First-principles data

| compound | case | method | remark | result |
|---|---|---|---|---|
| indium gallium oxide (amorphous, 1 In per 5 Ga) | O atom (bonded to 3 In; 3.71 Å from the defect) at interstitial H (charge -1; as H on metal; nearest metals Ga at 1.6 Å, Ga at 2.3 Å, Ga at 2.4 Å, Ga at 2.9 Å and In at 3.2 Å) | HSE06 on r2SCAN geometries | such values missed their lab check; a learned potential made the glass; usually not the lowest form at this charge | quadrupole coupling C_Q of ¹⁷O 4.35 MHz |
| amorphous HfO2 with 6.7 F atoms/nm² | C atom (bonded to 3 H and In; C-In 2.19 Å) of intact adsorbed InMe3, surface coverage 0.84 nm⁻² | r2SCAN ΔSCF on r2SCAN+rVV10 geometries | its lab check passed, but had no case like this; one small patch, and a learned potential made the glass; the surface is metastable, as it has a lower form | core-level C 1s binding energy (from the vacuum level of the adsorbate-free surface, calibrated to one measured line) 289.17 eV |
| cubic In2O3 | V_{In}-Ga_{In} associate, In sites with 6 O ligands, mean bond length 2.19 Å, and 6 O ligands, mean bond length 2.19 Å, net spin moment 0 μB when the charge is -1 and 1 μB when it is -2, metastable geometry at charge -1 | DD-r2SCAN | a lower electronic state was found; one charge is never the lowest (negative U); one vibration describes it poorly; the host also self-traps holes; from an extrapolated curve; such barriers missed their lab check, and real ones can be far lower | Marcus capture barrier (hole capture at charge -2) 0.08 eV |
| reaction SiF3-OHf(OH)3 + HF + H3O⁺ (aqueous Si–O cleavage, Hf silicate cluster model) | microsolvated by 3 additional H2O, c(preassociated etchant) = 1 mol/L, associative path | ωB97M-V/SMD//B3LYP-D4 | this method missed its lab check; the metal has fewer neighbors than in many solids, so may react far more easily than its film; the metal may hold too few waters; forms with a further bridge, which can be much lower, were left out | gas-phase electronic part of the Gibbs energy barrier at 25 °C -15.3 kJ/mol; continuum solvation part of the Gibbs energy barrier at 25 °C 56.8 kJ/mol; zero-point part of the Gibbs energy barrier at 25 °C -9.9 kJ/mol; thermal enthalpy part of the Gibbs energy barrier at 25 °C -2.9 kJ/mol; entropic (-TΔS) part of the Gibbs energy barrier at 25 °C 8.4 kJ/mol |
| amorphous HfSiO4 | reaction Si-O + CH3OH → Si-OCH3 + H-O of one molecule with one Si-O bond, at one 1.66 Å bond picked as typical, with the attacked Si bonded to 4 O, and the leaving O to 1 Si and 2 Hf at angles of 100° and 101° to the bond | r2SCAN+rVV10 | barely checked against measurements; a learned potential made the glass; probably about 0.2 eV too low, to judge by coupled cluster on molecules; the search is unsure in glasses with a metal; the highest of 2 saddles; a higher saddle may lie on the way | transition-state energy (relative to the free gas and the empty glass) 1.60 eV |
| NH2/NH-terminated a-Si3N4 (4.3 NH2 nm⁻², 4.3 NH nm⁻²) | etch step (*N)2SiF2 + HF(g) + NH3(g) → (*N)SiF3 + *NH + NH3(g) (HF breaking the Si-N back bond, with NH3 as the proton's relay; once the site has reacted with 1 HF), at the Si atom initially bonded to two F (1.59, 1.60 Å) and two N (1.71, 1.73 Å), 1.71 Å bond cleaved, 1.16 nm² surface cell | HSE06-D3(BJ)//r2SCAN+rVV10 | not checked against measurements; its edge-sharing tetrahedra may be unusually reactive; one patch of a glass that a learned potential made; one site of one small amorphous model; the surface is metastable, as it has a lower form | reaction energy (from the separated reactants to the separated products) -0.82 eV; reaction energy (from the separated reactants to the adsorbed products, before desorption) -1.10 eV |
| H2 adsorbed on Mo(110) precovered with 12.5 NH per nm² | 1.12 nm² cell | optB88-vdW//rev-vdW-DF2 | the same calculation in rev-vdW-DF2 missed its lab check on clean surfaces | adsorption energy (negative if bound) -0.12 eV |
| α-cristobalite SiO2 (101) with silanol number α_OH = 4.9 nm⁻² (single silanols) | surface O atom (bonded to Si, and to V of the adsorbate; 0.4 Å below the adsorbate-free surface's top heavy atom) beside the adsorbed product of the step O-VO(OiPr)2* + H2O → O-VO(OH)(OiPr)* + iPrOH (earlier: VO(OiPr)3 binds at O-H and loses OiPr as iPrOH), surface coverage 0.61 nm⁻² | r2SCAN on r2SCAN+rVV10 geometries | the product may have lower forms | Bader charge of O (ground state) -1.35 e; Bader charge of O (with the core hole, counting its charge) -0.81 e |